PBEsol gives SrGe2Br5Cl [Cm, No. 8] an enthalpy of formation of -1.2 eV atom⁻¹.